DFT results

We ran PBE on monoclinic LaNiGe (space group #14) and found that its largest spin moment on one atom is 0.000 μB.

When orthorhombic Hf₂NbTiO₈ (space group #25) is calculated with WC, the largest spin moment on one atom is 0.506 μB.